Computed values

With PBEsol ΔSCF on r²SCAN geometries, we obtain for the lithium-cadmium pair (Liᵢ–Cd(Ga)) in gallium(III) nitride (charge 0, atom: Cd with 4 N at 2.13 to 2.25 Å and 1 Li at 2.40 Å, part of the defect) (remark: such values missed their lab check, which had only other elements) a Cd 3d XPS chemical shift vs. Cd on the Ga site (q = -1) of 0.69 eV. Calculations on a bromine-for-tellurium substitution in cadmium telluride (charge +1, atom: Cd with 3 Te at 2.80 Å and 1 Br at 3.02 Å, 3.0 Å from the defect) with r²SCAN ΔSCF (remark: such values missed their lab check, which had only other elements) yield a Cd 3d binding energy shift with respect to the pristine bulk of 0.56 eV, a Cd 3d BE shift due to initial-state effects, relative to the perfect lattice of 0.47 eV and a final-state relaxation contribution to the Cd 3d BE shift from the perfect-lattice value of 0.09 eV.